First-principles data

Mg3Ag4 (101) (No. 139), outermost layer Ag, subsurface Ag and Mg; r²SCAN; surface energy: 1.09 J/m^2